Calculated properties

Q: What does DFT-HSE06 give for MgBeGe2As4 (I-4)?
A: The net moment is 0.0 μB per atom.

Q: What does r2SCAN+rVV10 give for GdGaCl (#164)?
A: The net moment is 0.0 μB per atom.